First-principles data

- calcium copper silicide (CaCu3Si2) (#12): r²SCAN (ρλ)_max (worst transport axis) 20.2 ×10⁻¹⁶ Ω m²
- yttrium magnesium rhodium antimonide (YMgRh4Sb2) (#166): r²SCAN shortest Mg–Rh distance 2.49 Å, shortest Rh–Sb distance 2.63 Å, shortest Y–Rh distance 3.02 Å
- intermetallic FePd3Au2 (#65): r²SCAN volume scaling exponent of the magnetic moment 0.14, bulk modulus under hydrostatic loading 167 GPa
- MgPt2AuO6 (Cmmm): r²SCAN bare intraband plasma frequency ħω_p 2.33 eV, minimum unscreened plasma energy over polarizations 1.21 eV, ħω of the lowest plasmon 1.12 eV, transparency bandwidth above the plasmon resonance 1.12 eV, αs (opaque sample) 73 %, fraction of daylight transmitted by a 10-nm-thick film 71 %